Computed values

| Formula | Space group | experiment | Theory | Theoretical band gap [eV] |
|---|---|---|---|---|
| TlCu14In7Ga6O28 | P-3 | - | r²SCANh | 1.4 |
| PtTi2O6 | P4_2/mnm | - | HSE | 2.2 |
| Cs2C2O4 | P2_1/c | - | HSE | 5.9 |
| rhombohedral BiAlO3 | R3c | - | r²SCANh | 4.2 |
| Y7Cu16GaO32 | P2 | - | HSE | 2.1 |
| BiZnF7 | Imma | - | r²SCAN+rVV10 | 1.6 |
| 3C-AlN | - | band gap = 5.4 eV (zincblende, indirect) | HSE | 4.6 |
| TlBi7V8O32 | P2 | - | HSE | 2.4 |
| Ag2PbMgS4 | I-4 | - | r²SCAN+rVV10 | 0.3 |
| Li5TlO4 | P42/nmc | - | DD-r²SCANH with spin-orbit coupling | 4.5 |
| α-Na2MoO4 | - | optical gap = 4.57 eV (absorption edge from [F(R)hv]^2 plot, UV-Vis diffuse reflectance) | HSE | 6.1 |
| ilmenite-type CuVO3 | R-3 | - | r²SCAN+U | 0.7 |
| BeSi4Te | P3m1 | - | HSE | 0.9 |
| delta-SrSiO3 | - | - | r²SCAN | 5.3 |
| HfNb4C3NH | Cm | - | GGA-PBEsol | 0.0 |
| LuAlTeS2 | R-3m | - | HSE06+D3 | 2.8 |
| Ba5Hf4TaN10 | P4/n | - | r²SCAN+rVV10 | 0.0 |
| KCrP | P4/nmm | - | HSE | 0.0 |
| Ag23CdCAs7S32 | P1 | - | r²SCANh | 1.5 |
| CrWO6 | C2/m | - | HSE | 2.2 |
| AgHfF6 | C2/m | - | HSE | 2.9 |
| SrPdSn2O6 | Cmmm | - | HSE | 1.9 |
| ordered CaTe0.5Se0.5 | R-3m | - | HSE | 2.3 |
| Sr2Pb6La4V5S22 | P-1 | - | HSE | 1.3 |
| Bi24V2O41 | P222 | - | HSE | 2.8 |
| K2Sc3InSe6 | C2/m | - | HSE | 1.7 |
| BaPbMgTeO6 | F-43m | - | DD-r²SCANH with spin-orbit coupling | 5.2 |
| Na2AlF5 | Cmcm | - | HSE | 8.8 |
| LaFeGe2 | P-1 | - | r²SCAN | 0.0 |
| KHf4Ta2Sb3S18 | C2/m | - | r²SCAN | 1.3 |
| Y6N5 | C2/m | - | r²SCAN | 0.0 |
| Ag5CuB10O18 | P2_1 | - | r²SCAN | 1.9 |